{"compound": "MnFeO2(OH)2", "space_group": "P2_1, #4", "method": "r2SCAN+U", "formation energy [eV/atom]": -1.58}